SiCl4* on SiCl-precovered Ni-terminated δ-Ni2Si(100) (cell axes ordered b < a < c, 3.8 SiCl per nm²), supercell area of 1.05 nm²; rev-vdW-DF2; minimum bond length from adsorbed-species chlorine to surface nickel 2.31 angstrom; maximum Cl-Si bond length within the adsorbate 2.09 angstrom